When a Zn atom (with a share of the trapped electrons; neighbours O at 1.85 and 2.19 Å; nearest metal Ga at 2.41 Å; 3.82 Å from the defect) at interstitial H (charge -1; as a hydroxyl; nearest metals Zn at 2.4 Å, Ga at 2.5 Å, Ga at 2.6 Å, Zn at 2.7 Å and Ga at 3.0 Å) in gallium zinc oxide (amorphous, 1 Ga per 1 Zn) is calculated with HSE06 on r²SCAN geometries (remark: such values missed their lab check; a learned potential made the glass; metals trap two of the electrons; includes a lasting rearrangement of the glass), the quadrupole coupling C_Q of ⁶⁷Zn is -46.9 MHz and the field-gradient asymmetry η is 0.77.
When a Zn atom (bonded to 4 O; 2.80 Å from the defect) at interstitial H (charge -1; as H on metal; nearest metals Zn at 1.6 Å, Zn at 1.7 Å, Zn at 2.8 Å, Zn at 3.1 Å and Zn at 3.2 Å) in gallium zinc oxide (amorphous, 1 Ga per 5 Zn) is calculated with LAK on r²SCAN geometries (remark: such values missed their lab check; a learned potential made the glass; usually not the lowest form at this charge; includes a lasting rearrangement of the glass), the quadrupole coupling C_Q of ⁶⁷Zn is 27.7 MHz.